Computed values

| Crystal | System | Theory | Remark | ν_O-H (harmonic) [cm-1] | d(O–H) [Å] | net charge on H by Bader partitioning [e] |
|---|---|---|---|---|---|---|
| H_i in a melt-quenched a-InGaZnO4 model, dT/dt = -3 K/ps during the quench | charge +1, hydroxyl O bonded to In at 2.11, 2.27 and 2.35 Å, next O at 1.44 Å from H | DFT-r2SCAN | a learned potential made the glass; this method's wavenumbers just missed their lab check | 2304 | 1.040 | 0.63 |